DFT results

compound, case, functional, remark, result
TiN(001)/a-HfO2/TiN(001) (+5.2 O/nm²), Hf atom (bonded to 5 O at 1.89 to 2.12 Å; 3.5 Å from the defect's centre; 3.4 Å into the amorphous HfO2 from the electrode's outer plane) at La on Hf's site (2.9 Å into the amorphous HfO2 from the electrode's outer plane) in a stack, LAK ΔSCF on r2SCAN geometries, "atoms' shifts narrowly missed their lab check; one small model of the interface; the stack has a lower, rebuilt form; includes a wider rearrangement of the stack; atoms move off their sites; the oxide's binding energies are probably too high", "Hf 4f core-level shift relative to the free HfF4 molecule (solid BE from EF, molecular BE from E_vac) -9.45 eV"
(010)-oriented monoclinic HfO2 between (110)-oriented molybdenum electrodes with an additional 5.6 oxygen atoms per square nanometre, Hf atom (bonded to 6 O at 2.04 to 2.31 Å; 2.7 Å into the monoclinic HfO2(010) from the electrode's outer plane) in a stack, r2SCAN ΔSCF, "atoms' shifts narrowly missed their lab check; one small model of the interface; a final state screened by an electron from the metal, up to 1 eV under the poorly screened one; the oxide's binding energies are probably too high", "Hf 4f core-level shift relative to the free HfF4 molecule (solid BE from EF, molecular BE from E_vac) -9.06 eV"
orthorhombic Hf0.5Zr0.5O2 between TiN(111) electrodes with 5.6 more O per nm², Hf atom (bonded to 5 O at 2.05 to 2.15 Å and 1 F at 2.17 Å; bonded to the added F; 3.0 Å into the orthorhombic Hf0.5Zr0.5O2 from the electrode's outer plane that the polarization points towards) at F on O's site (2.0 Å into the orthorhombic Hf0.5Zr0.5O2 from the electrode's outer plane that the polarization points towards) in a stack, PBEsol ΔSCF on r2SCAN geometries, "atoms' shifts narrowly missed their lab check; one small model of the interface; the oxide has a head-to-head domain wall; a final state screened by an electron from the metal, up to 1 eV under the poorly screened one; the oxide's binding energies are probably too high", "Hf 4f core-level shift relative to the free HfF4 molecule (solid BE from EF, molecular BE from E_vac) -8.70 eV"
m-HfO2(001) between two TaC(001) contacts, Hf atom (bonded to 6 O at 2.02 to 2.24 Å and 1 C at 2.74 Å; 2.8 Å into the monoclinic HfO2(001) from the electrode's outer plane) in a stack, r2SCAN ΔSCF, "atoms' shifts narrowly missed their lab check; one small model of the interface; a final state screened by an electron from the metal, up to 1 eV under the poorly screened one; the oxide's binding energies are probably too high", "Hf 4f core-level shift relative to the free HfF4 molecule (solid BE from EF, molecular BE from E_vac) -8.27 eV"
HfO2/SiO2 (IL)/Si(110), mean line of the regular Hf atoms inside the amorphous HfO2 in a stack, r2SCAN ΔSCF on HSE06 geometries, one small model of the interface, "difference of the Hf 4f binding energy from that of gaseous HfF4 (the solid's counted from the valence band maximum of Si, and the gas's from the vacuum level) -8.50 eV"
monoclinic HfO2(010) between Pt(111) electrodes, Hf atom (bonded to 6 O at 2.04 to 2.36 Å and 1 Pt at 2.73 Å; 2.5 Å into the monoclinic HfO2(010) from the electrode's outer plane) in a stack, r2SCAN ΔSCF, atoms' shifts narrowly missed their lab check; one small model of the interface; the oxide's binding energies are probably too high, "Hf 4f core-level shift relative to the free HfF4 molecule (solid BE from EF, molecular BE from E_vac) -9.22 eV"
amorphous HfO2 capacitor with TaN(001) electrodes, Hf atom (bonded to 7 O at 1.98 to 2.62 Å; 3.5 Å into the amorphous HfO2 from the electrode's outer plane) in a stack, PBEsol ΔSCF on r2SCAN geometries, "atoms' shifts narrowly missed their lab check; one small model of the interface; a final state screened by an electron from the metal, up to 1 eV under the poorly screened one; the oxide's binding energies are probably too high", "Hf 4f core-level shift relative to the free HfF4 molecule (solid BE from EF, molecular BE from E_vac) -7.97 eV"
orthorhombic Hf0.5Zr0.5O2 capacitor with W(001) electrodes and 6.0 excess oxygen atoms per nm², Hf atom (bonded to 6 O at 1.95 to 2.74 Å and 1 F at 2.23 Å; bonded to the added F; 3.2 Å into the orthorhombic Hf0.5Zr0.5O2 from the electrode's outer plane that the polarization points away from) at F on O's site (1.9 Å into the orthorhombic Hf0.5Zr0.5O2 from the electrode's outer plane that the polarization points away from) in a stack, PBEsol ΔSCF on r2SCAN geometries, "atoms' shifts narrowly missed their lab check; one small model of the interface; the stack has a lower, rebuilt form; the oxide's binding energies are probably too high", "Hf 4f core-level shift relative to the free HfF4 molecule (solid BE from EF, molecular BE from E_vac) -8.58 eV"
non-crystalline Hf0.5Zr0.5O2 layer over a non-crystalline SiO2 underlayer, mean line of the regular Hf atoms inside the amorphous Hf0.5Zr0.5O2 in a stack, HSE06 ΔSCF, one small model of the interface, Hf 4f binding energy measured from the amorphous Hf0.5Zr0.5O2 valence-band maximum minus that of gaseous HfF4 measured from the vacuum level -11.49 eV
monoclinic HfO2(010) between W(110) electrodes with 5.6 more O per nm², Hf atom (bonded to 6 O at 1.98 to 2.38 Å; 3.5 Å from the defect's centre; 3.0 Å into the monoclinic HfO2(010) from the electrode's outer plane) at Cl on O's site (2.1 Å into the monoclinic HfO2(010) from the electrode's outer plane) in a stack, LAK ΔSCF on r2SCAN geometries, "atoms' shifts narrowly missed their lab check; one small model of the interface; includes a wider rearrangement of the stack; atoms move off their sites; a final state screened by an electron from the metal, up to 1 eV under the poorly screened one; the oxide's binding energies are probably too high", "Hf 4f core-level shift relative to the free HfF4 molecule (solid BE from EF, molecular BE from E_vac) -8.42 eV"
amorphous HfO2 and amorphous SiO2 between TiN(001) electrodes with 1.7 more O per nm², Hf atom (bonded to 6 O at 2.01 to 2.44 Å and 1 N at 2.33 Å; 2.5 Å into the amorphous HfO2 from the electrode's outer plane) in a stack, r2SCAN ΔSCF, "atoms' shifts narrowly missed their lab check; one small model of the interface; a final state screened by an electron from the metal, up to 1 eV under the poorly screened one; the oxide's binding energies are probably too high", "Hf 4f core-level shift relative to the free HfF4 molecule (solid BE from EF, molecular BE from E_vac) -8.21 eV"
non-crystalline HfO2 layer over a non-crystalline In2O3 underlayer, mean line of the regular Hf atoms inside the amorphous HfO2 in a stack, r2SCAN ΔSCF on HSE06 geometries, one small model of the interface, Hf 4f binding energy measured from the amorphous In2O3 valence-band maximum minus that of gaseous HfF4 measured from the vacuum level -10.61 eV